According to ωB97X-D3(BJ), gaseous Y(NH2)(NEtMe)2⁻ (doublet, anion of: amidobis(ethylmethylamido)yttrium) has a Hirshfeld atomic charge of Y of 0.21 e, a stockholder (Hirshfeld) charge on the amido ligand of -0.36 e, a least positive Hirshfeld charge on one ethylmethylamido ligand of -0.44 e, a most positive Hirshfeld charge on one ethylmethylamido ligand of -0.41 e, a Hirshfeld spin population on the Y atom of 0.85 and a Hirshfeld spin population ρ_s(amido) of 0.02.